compound & symmetry & functional & theoretical band gap [eV] \\
\hline
GeSiSe$_3$ & P$\bar{3}$1m & HSE06 & 0.0 \\